Computed values

An Al substitutional on Si in alpha-silicon nitride (at the 6c position, 4 × N at ⟨d⟩ = 1.73 Å, under the growth limit most favourable to the dopant (Δμ_Al = -2.23 eV, Δμ_Si = -1.6 eV, zero = pure element)) was studied in r2SCAN with HSE06 band edges + a polaron self-interaction correction (remark: not checked against measurements), where its formation energy with Fermi level at valence band top (charge 0) equals 2.01 eV. Within HSE, interstitial O near the interface of amorphous Al2O3 on amorphous InGaZn4O7 (0.3 Å into the amorphous Al2O3 from interface 2, bonded to 1 Al + 1 O at charge 0, bonded to 2 Al + 1 Ga at charge -2) (remark: one site in one model; this method missed its lab check) is found to have an isotropic O-17 hyperfine coupling of the atom with the most spin (charge state -1) of -52.6 MHz. Within r2SCAN+rVV10 with PBEsol's Born charges and ε∞, TiO2 in the rutile structure with 2 N in place of O and 1 vacant O site for every 8 formula units (lowest-energy ordering found, stress-free Imm2 structure, ideal rutile setting with a ≤ b, clamped single-domain response at 0 K) (remark: this method missed its lab check; undoped rutile TiO2 comes out much too soft) is found to have a lowest principal static permittivity of 52.1, a middle principal static permittivity of 62.8 and a highest principal static permittivity of 87.6. Within DFT-LDA, layered hexagonal (held flat) AlN with In on 33.3% of the cation sites (clamped to the wurtzite phase's (0001) plane at -3% biaxial strain, one quasi-random Al32In16N48 cell) (remark: not checked against measurements) is found to have an energy relative to the wurtzite film of 685.9 meV per formula unit. gas-phase dissociative attachment (e + RhH(CO) → CO + RhH⁻) was studied in r2SCAN-D4//ωB97X-D3(BJ) (remark: not checked against measurements), where its thermochemical threshold energy at 0 K equals 1.47 eV. An O atom (neighbours Zn at 1.94 Å (which has 4 O), Zn at 1.95 Å (5 O), Zn at 1.97 Å (4 O), In at 2.08 Å (6 O)) in amorphous In-Ga-Zn oxide (In:Ga:Zn = 1:3:6) (defect-free, quenched sample 2, 1 eV broadening, energy scale calibrated to ZnO's measured peak) was studied in r2SCAN with half a core hole (remark: such values missed their lab check; a learned potential made the glass), where its onset of the O K-edge absorption (where the cross-section reaches 0.25 Mb) equals 532.21 eV, its centroid of the O K-edge absorption (over 528 to 548 eV) equals 539.08 eV, its peak energy of the O K-edge absorption (1st of 2 peaks) equals 536.0 eV and its peak energy of the O K-edge absorption (2nd of 2 peaks) equals 539.3 eV. Within rev-vdW-DF2, a single Ni-for-Al substitution 4.4 Å under the mixed Al–Ir termination of IrAl(110) is found to have a height of Ni above the clean surface's top atoms of -4.43 Å, a displacement of Ni from the lattice site of 0.03 Å, a distance from Ni to the nearest Ir of 2.56 Å, a distance from Ni to the nearest Al of 2.97 Å, a Bader charge of Ni of 0.19 e and a largest displacement of a host atom of 0.06 Å. An inhibitor layer of ethanol (bound by EtOH + OH* → C2H5O* + H2O) on amorphous TiO2 surface with an OH density of 4.1 nm⁻² (surface cell area 1.46 nm²) was studied in ωB97M-V//r2SCAN+rVV10 (remark: r2SCAN+rVV10 missed its lab check on layers' densities and losses; one patch of a glass that a learned potential made; sensitive to the site), where its saturation coverage (until sites run out or further molecules gain over 0.6 eV less than the first) equals 4.1 molecules per nm².